DFT results

PBEsol predicts that perovskite SrTiO$_{3}$:Ba (1 Ba_Sr per 8 f.u.) (stress-free, space group R3, pseudocubic axes a ≤ b ≤ c) (remark: not checked against measurements; functionals disagree on how polar it is; its symmetry isn't settled; omits the quantum motion that keeps real SrTiO3 non-polar; includes local shifts around the defects) has a mean polar displacement of Ti along a of 0.057 Å, a mean polar displacement of Ti along b of 0.057 Å and a mean polar displacement of Ti along c of 0.057 Å.

r2SCAN gives an In atom (bonded to 3 O and 1 H; to 5 O without the defect; 1.79 Å from the defect) at an O vacancy holding one H (charge +1; as H on metal; the missing O was bonded to 1 In and 2 Zn; nearest metals In at 1.8 Å, Zn at 2.1 Å, Zn at 2.7 Å, In at 3.6 Å and In at 3.6 Å) in a-InZnO (In:Zn = 5:1) (remark: not checked against measurements; a learned potential made the glass; without the cell's charged background, about 0.2 eV higher per unit of positive charge; with the core hole its sign may differ) an initial-state In 1s binding-energy shift (relative to its element's mean in the defect-free film) of 0.47 eV and an initial-state In 1s binding-energy shift (relative to the same atom without the defect) of 0.99 eV.

LC-ωPBE-D3(BJ)/SMD//B3LYP-D4 with no outer waters gives the aqueous conversion of [Ni(C4H13N3)(H2O)3]²⁺ (octahedral, triplet, ligand bound by 3 amine N) to [Ni(C4H13N3)(H2O)2]²⁺ (square pyramidal, triplet, ligand bound by 3 amine N) (balanced by liquid water; ligand, in any protonation state: diethylenetriamine) (remark: not checked against measurements) a standard Gibbs energy change at 25 °C of 8.2 kJ/mol.

RPBE//PBE0-D3(BJ) predicts that the gas-phase reaction Al(EtCp) → Al + EtCp (remark: not checked against measurements) has a reaction enthalpy at 298 K of 341.5 kJ/mol.